First-principles data

Compound; Symmetry; System; Theory; Remark; Calculated band gap [eV]; experiment
Y2TeSeF2; C2/m, #12; -; GLLB-SC; -; 1.99; -
intermetallic CoPt3; C2/m, #12; -; HSE12s; -; 0.00; -
SnPb3STe3; Pmm2, #25; -; HISS; -; 0.33; -
Sc2Te3 (scandium telluride); R-3, #148; -; HSE06; -; 0.99; -
intermetallic TaAl; I41/amd, #141; -; HSE06; -; 0.00; TaAl (phase not stated): band gap 0 eV (metallic, no gap)
BaZnGeSi2; I-4m2, #119; -; PBEsol; -; 0.00; -
perovskite KZnF3; Pm-3m; at 20 GPa; HISS; -; 8.05; -
MgV2O6; C2/m; -3.6% uniaxial strain along [100]; GW (G₀W₀@HSE06); doubtful: a label or description may not fit the structure that was computed; 5.37; -
TiPd2; I4/mmm; +3% uniaxial strain along [100], other dimensions held; WC+SOC; -; 0.00; -
Sn4Te2S3Se3; P3m1, #156; -; r2SCAN+D3(BJ); -; 0.56; -
ZrTe2; R-3m; -; HSEsol; -; 0.00; -
AgAl3As2Se2; P-4m2, #115; -; N12-SX; -; 2.20; -
ZnN6 (zinc nitride); P21/c, #14; +1.5% strain applied along the [010] axis; HSE06+D3(BJ); -; 4.98; -
WHfVO6 (tungsten hafnium vanadium oxide); P312, #149; -; rMS-RPBEl; not the ground state; 0.24; -
WC-type MoN; -; +0.75% shear, axes [1-100] and [11-20]; PBEsol; -; 0.00; unstrained MoN (hexagonal, ordered, P63mc): band gap 0 eV (a metal, no gap)
Zn2Si2PAs3; C2; +1% biaxial strain in the (001) plane; PBEsol; -; 1.00; -
BaAl2Te4 (barium aluminum telluride); I422, #97; -; HSE06; -; 2.31; -
TaMo5; Cmmm; +2% biaxial strain in the (001) plane; LDA; -; 0.00; -
intermetallic Y3Zn2Ga; P4/mmm, #123; -; rev-vdW-DF2; -; 0.00; -
CaGa2SiN4; I-42m; -; r²SCAN; -; 2.26; -
ordered BaS0.25Se0.75; Cmmm, #65; +2.4% biaxial strain in (100), no Poisson relaxation; r²SCAN; -; 2.44; -
CsTiO6Cl; P312; -2.4% biaxial strain in the (0001) plane; r2SCAN-L; -; 1.38; -
In2ZrH6; P-3m1; -; HSE06; -; 0.00; -
In5P2As2Sb; Cm, #8; +1.6% strain applied along the [100] axis; r2SCAN+D3(BJ)-ATM; doubtful: the gap is so narrow that the bands may be crossed or inverted; 0.13; -
MgZn3S2Te2; C2, #5; +1.6% uniaxial deformation along [100], cell otherwise fixed; evGW0@r2SCAN; -; 3.01; -
Sc2C (scandium carbide); P-3m1, #164; (0001) plane strained biaxially by +0.5%; HSE06; -; 0.00; -
ZnTlAlSe3Te; P1, #1; (001) plane strained biaxially by -1%; B3LYP; -; 1.56; -
CaCuTeF; P4/nmm, #129; +1.5% biaxial strain in (001), no Poisson relaxation; vdW-DF3-opt2; -; 1.58; -
PNO; I212121; -; DD-r2SCANH; -; 8.43; -
Cd3HgSn4Se4 (cadmium mercury tin selenide); P3m1, #156; -; HSE06; doubtful: this method may have relaxed the cell to another structure than the given one; 0.74; -
ordered Ga0.25Al0.75Bi; P-4m2, #115; keeping the GaAl3Sb4 lattice; sX-LDA; doubtful: the gap is so narrow that the bands may be crossed or inverted; 0.07; -
rock-salt AlN; -; (111) plane strained biaxially by -1.5%; LDA; -; 4.66; unstrained AlN (phase not stated): band gap 6.2 eV (extrapolated to 0 K, Varshni fit)